DFT results

HISS predicts that V₈Pd (I4/mmm) (at 1.5 GPa) has a volume of 13 Å³/atom.

rVV10 predicts that BaPb₂I₆ (R3̄m) has a lowest optical phonon at the zone centre (negative if imaginary) of 15.74 cm⁻¹.

r²SCAN predicts that Cs₂FBr (R3̄m) has a formation energy of -2.5 eV/atom.

PET-MAD-S 1.6 (machine-learned potential) predicts that BaSrCuGe (R3m) (remark: without LO-TO splitting) has a highest zone-center phonon of 166 cm-1.

r²SCAN gives CdSnSb2 (I-42d) (+2.4% biaxial strain in the (100) plane) an energy relative to the unstrained cell of 6.579 meV/atom and a mean in-plane stress, positive in tension of 1.235 GPa.

MACE-MPA-0 (machine-learned potential) gives Ge₆SiC (R3m) (+1% uniaxial strain along [0001]) a volume of 20 Å³/atom.

r²SCAN gives Ga₂NAs (R3m) (at 12 GPa) (remark: doubtful) a Drude plasma energy (mean over directions) of 2.378 eV and a Drude plasma energy (in the basal plane) of 2.653 eV.

HSE gives MgSc₂Ir (P4/mmm) a volume of 21 Å³/atom.

LDA predicts that In₂Al₃PAs₄ (I4̄m2) has a calculated band gap of 1.0 eV.

GGA-PBEsol gives CdMgZnS3 (Cc) a static dielectric constant of 8.

r²SCAN gives ordered Ba₀.₅Ca₀.₅ (P6₃/mmc) (on the lattice of BaSr) a mean distance to the nearest neighbour of 4.401 Å and a mean distance from the Ca site to its 12 nearest neighbours of 4.417 Å.

MACE-MPA-0 (machine-learned potential) gives K₂SiH₆ (Fm3̄m) a lowest optical phonon at the zone centre (negative if imaginary) of 104.6 cm⁻¹.

GGA-PBEsol gives BaPtBiO₆ (P312) (+1% uniaxial strain along [11-20]) (remark: without LO-TO splitting) a highest zone-center phonon of 629 cm-1.

MACE-MPA-0 (machine-learned potential) gives InGa₄AlSb₆ (P3m1) (-4.5% uniaxial strain along [11-20]) an energy relative to the unstrained cell of 13.18 meV/atom and a uniaxial stress, positive in tension of -3.040 GPa.

LDA gives BaSrCoPdN (Imma) (remark: doubtful: it includes the strain energy of another functional's geometry) an energy of mixing from Sr2CoPdN and Ba2CoPdN in the P4/mmm structure of 13.43 meV/atom.

OFR2 predicts that Ta₂TiGeSi₅ (C2) has a density of states within about 0.2 eV of the Fermi level of 0.248 states/eV per atom.

HSE gives LuIn (P4/mmm) a density of states within about 0.4 eV of the Fermi level of 0.578 states/eV per atom and a highest zone-centre vibration of the computed cell of 145.4 cm⁻¹.

HSE06+D3 predicts that SeO₂ (Pmc2₁) (remark: without LO-TO splitting) has a highest zone-center phonon of 961 cm-1.

GGA-PBEsol predicts that Mg3ZnAg2 (P4/mmm) has a density of states within about 0.2 eV of the Fermi level of 0.301 states/eV per atom, an elastic constant C11 of 58.65 GPa, an elastic constant C12 of 81.69 GPa, an elastic constant C13 of 58.82 GPa, an elastic constant C33 of 79.07 GPa and an elastic constant C44 of 57.77 GPa.

HSE gives ScLa₂ (I4/mmm) a density of states within about 0.2 eV of the Fermi level of 1.059 states/eV per atom.

GGA-PBEsol predicts that Ba₂NiCu (Amm2) (remark: without LO-TO splitting) has a highest zone-center phonon of 194 cm-1.

SCAN gives BaCdS₂ (R3̄m) (remark: doubtful: it includes the strain energy of another functional's geometry) a formation energy of -1.4 eV/atom.

vdW-DF3-opt1 predicts that InGeTe3 (R-3) has a formation energy of -0.2 eV/atom.

r²SCAN gives Zr₂N₂S (I4/mmm) a lattice constant a of 4.000 Å, a lattice constant c of 12.87 Å, a density of 3.912 g/cm³ and a mean distance to the nearest neighbour of 2.207 Å.